Simulation summary

According to r2SCAN+rVV10, the oxygen dangling bond (two hafnium neighbors) with added hydrogen close to the interface of amorphous HfO$_{2}$ on single-layer WSe$_{2}$ (1.5 Å from interface 1 on the amorphous HfO$_{2}$ side) (remark: one site in one model; shallow levels aren't counted; a lower structure may be missing) has an energetically favoured defect charge q throughout the energy gap of single-layer WSe$_{2}$ of 0.00 e. According to HSE06+D3(BJ), a singly coordinated O bonded to one Al near the a-Al$_{2}$O$_{3}$/monolayer WSe$_{2}$ interface (1.2 Å from interface 2 on the amorphous Al$_{2}$O$_{3}$ side) (remark: one site in one model; shallow levels aren't counted; the defect moves or rebonds away from this site) has an energetically favoured defect charge q throughout the energy gap of single-layer WSe$_{2}$ of -1 e.